Calculated properties

We ran PET-OMat-S (machine-learned potential) on AuNi5Pd2 (Cmmm, orthorhombic) and found that its transverse wave speed c_T in a polycrystalline solid is 2.382 km/s and its elastic Debye temperature θ_D is 339.3 K.

We ran DFT-PBEsol on GaLaMn (P4/nmm, tetragonal) (remark: not the ground state) and found that its transverse wave speed c_T in a polycrystalline solid is 1.720 km/s and its elastic Debye temperature θ_D is 208.4 K.

We ran SevenNet-0 (machine-learned potential) on NbO10V3 (P1, triclinic) and found that its transverse wave speed c_T in a polycrystalline solid is 1.636 km/s and its elastic Debye temperature θ_D is 199.6 K.

We ran DFT-PBEsol on CuPd2Zn (C2/m, monoclinic) and found that its transverse wave speed c_T in a polycrystalline solid is 2.295 km/s and its elastic Debye temperature θ_D is 322.4 K.

When ordered AlAs0.75Sb0.25 (R3m, rhombohedral) is calculated with DFT (LDA), the transverse wave speed c_T in a polycrystalline solid is 3.152 km/s and the elastic Debye temperature θ_D is 362.7 K.

When Be3HgS2Se2 (Cmm2, orthorhombic) is calculated with HISS, the transverse wave speed c_T in a polycrystalline solid is 2.860 km/s and the elastic Debye temperature θ_D is 360.9 K.

When AgCu4Pt4Ti (Pmmm, orthorhombic) is calculated with EAM (force field) (remark: doubtful: it relaxed to a cell whose proportions differ from the given one's by over 8%), the transverse wave speed c_T in a polycrystalline solid is 1.856 km/s and the elastic Debye temperature θ_D is 259.3 K.

When MgCdIn4O8 (F-43m) is calculated with DFT-PBEsol, the transverse wave speed c_T in a polycrystalline solid is 2.819 km/s and the elastic Debye temperature θ_D is 397.1 K.

We ran SevenNet-l3i5 (machine-learned potential) on Ba2SrZn3O6 (C2) and found that its transverse wave speed c_T in a polycrystalline solid is 2.412 km/s and its elastic Debye temperature θ_D is 313.7 K.

When AgCd3Nb6 (Amm2, orthorhombic) is calculated with DFT-PBEsol, the transverse wave speed c_T in a polycrystalline solid is 2.349 km/s and the elastic Debye temperature θ_D is 297.9 K.

We ran DFT-PBEsol on GeMoSi (P3212, trigonal) and found that its transverse wave speed c_T in a polycrystalline solid is 4.184 km/s and its elastic Debye temperature θ_D is 571.8 K.

We ran DFT-PBEsol on Al3S2Se2 (C2/m, monoclinic) and found that its transverse wave speed c_T in a polycrystalline solid is 3.325 km/s and its elastic Debye temperature θ_D is 413.6 K.

We ran DFT-PBEsol on La2VAsO8 (I-4m2) and found that its transverse wave speed c_T in a polycrystalline solid is 2.694 km/s and its elastic Debye temperature θ_D is 366.4 K.

We ran PET-OMat-S (machine-learned potential) on As3BiCd4K2Na2 (I4mm, tetragonal) and found that its transverse wave speed c_T in a polycrystalline solid is 1.451 km/s and its elastic Debye temperature θ_D is 157.7 K.

We ran PET-OMat-S (machine-learned potential) on Al2MoTi6W3 (I4mm, tetragonal) and found that its transverse wave speed c_T in a polycrystalline solid is 2.079 km/s and its elastic Debye temperature θ_D is 276.4 K.

When Cu2GaInO16W4 (C2, monoclinic) is calculated with MACE-MPA-0 (machine-learned potential), the transverse wave speed c_T in a polycrystalline solid is 2.257 km/s and the elastic Debye temperature θ_D is 331.4 K.

When AlCu2S3SeTl (P1, triclinic) is calculated with DFT-PBEsol, the transverse wave speed c_T in a polycrystalline solid is 2.220 km/s and the elastic Debye temperature θ_D is 270.7 K.

When Al4Nb3Ti3W2 (I4/mmm, tetragonal) is calculated with MACE-MPA-0 (machine-learned potential), the transverse wave speed c_T in a polycrystalline solid is 2.816 km/s and the elastic Debye temperature θ_D is 369.3 K.

When LiSr2LaSe4 (P2/m) is calculated with HISS, the transverse wave speed c_T in a polycrystalline solid is 2.430 km/s and the elastic Debye temperature θ_D is 262.7 K.

We ran HISS on O4ScTa (Cmmm, orthorhombic) and found that its transverse wave speed c_T in a polycrystalline solid is 4.020 km/s and its elastic Debye temperature θ_D is 587.2 K.

We ran MACE-MPA-0 (machine-learned potential) on CdMg2OS2 (Cm, monoclinic) and found that its transverse wave speed c_T in a polycrystalline solid is 2.430 km/s and its elastic Debye temperature θ_D is 299.8 K.

When GeSi2 (C2/m, monoclinic) is calculated with DFT-PBEsol, the transverse wave speed c_T in a polycrystalline solid is 4.138 km/s and the elastic Debye temperature θ_D is 495.3 K.

We ran GAM on Sc2Se2Te (Immm, orthorhombic) and found that its transverse wave speed c_T in a polycrystalline solid is 2.325 km/s and its elastic Debye temperature θ_D is 251.0 K.

When In3P2As (Imm2) is calculated with DFT (LDA), the transverse wave speed c_T in a polycrystalline solid is 2.493 km/s and the elastic Debye temperature θ_D is 281.6 K.